{"formula": "YNb", "sg": "R-3m, no. 166", "xc": "PBE", "mean atomic volume [Å³/atom]": 23.4}